Simulation summary

tetragonal YCu$_4$Zn$_2$ in No. 139
functional: PET-OMat-S (machine-learned potential)
enthalpy of formation: -0.25 eV/atom

monoclinic Y$_3$Zn$_2$CdIn$_6$ in No. 12
functional: r2SCAN+D3(BJ)-ATM
enthalpy of formation: -0.49 eV/atom

monoclinic CoSnSi in No. 11
functional: MACE-MPA-0 (machine-learned potential)
enthalpy of formation: -0.20 eV/atom

hexagonal HfIrGe in No. 187
functional: mBEEF
enthalpy of formation: -0.86 eV/atom